Calculated properties

Formula & Space group & Case & experiment & Method & Result \\
\hline
Cu₃Pt₂Co₂ & C2/m, no. 12 & - & - & PBEsol & length of lattice vector a 10.92 Å; cell length b 2.654 Å; c-axis length 6.388 Å; density ρ 13.40 g cm⁻³; average nearest-neighbor distance ⟨dNN⟩ 2.507 Å; interaxial angle β in the conventional cell 110.8 ° \\
rhombohedral TiCdO₃ & - & - & a = 5.248, c = 14.906 Å (ilmenite, low-temperature form), density 5.8 g/cm³ (ilmenite) & r2SCAN & length of lattice vector a 5.260 Å; c-axis length 14.92 Å; density ρ 5.805 g cm⁻³; average nearest-neighbor distance ⟨dNN⟩ 1.958 Å; shortest center-to-vertex distance in the Cd coordination polyhedron 2.230 Å; maximum first-shell Cd–neighbour separation r_max 2.422 Å \\
CrZrSi₄C₆ & Pmm2, no. 25 & - & - & r2SCAN & length of lattice vector a 3.157 Å; cell length b 3.168 Å; c-axis length 13.70 Å; density ρ 3.972 g cm⁻³; average nearest-neighbor distance ⟨dNN⟩ 1.923 Å; shortest center-to-vertex distance in the Cr coordination polyhedron 1.911 Å \\
Cd₃SbBr₃ & Pm3̄m, no. 221 & - & - & r2SCAN & length of lattice vector a 5.843 Å; density ρ 5.815 g cm⁻³; average nearest-neighbor distance ⟨dNN⟩ 2.922 Å \\
PbC₂O₄ & C2/c, no. 15 & -0.8% equibiaxial strain in (010) & - & r2SCAN+rVV10 & length of lattice vector a 10.38 Å; cell length b 5.364 Å; c-axis length 7.643 Å; density ρ 5.476 g cm⁻³; average nearest-neighbor distance ⟨dNN⟩ 1.429 Å; shortest center-to-vertex distance in the O coordination polyhedron 1.256 Å \\
Ti₆ZrHfN₈ & Fmmm, no. 69 & - & - & r2SCAN & length of lattice vector a 6.132 Å; cell length b 8.669 Å; c-axis length 12.25 Å; density ρ 6.824 g cm⁻³; average nearest-neighbor distance ⟨dNN⟩ 2.126 Å; shortest center-to-vertex distance in the Zr coordination polyhedron 2.189 Å \\
CoCrF₆ & R3̄, no. 148 & - & - & r2SCAN & length of lattice vector a 4.928 Å; c-axis length 13.23 Å; density ρ 4.026 g cm⁻³; average nearest-neighbor distance ⟨dNN⟩ 1.881 Å \\
Ni₃Co & I4/mmm, no. 139 & - & - & PBEsol & length of lattice vector a 3.451 Å; c-axis length 6.965 Å; density ρ 9.407 g cm⁻³; average nearest-neighbor distance ⟨dNN⟩ 2.440 Å \\